Crystal	Symmetry	Method	Remark	Enthalpy of mixing ΔH_mix from the P6/mmm end members VB2 and CrB2 [meV/atom]
VCrB4 (vanadium chromium boride)	Immm	LDA	doubtful: it includes the strain energy of another functional's geometry	-5.916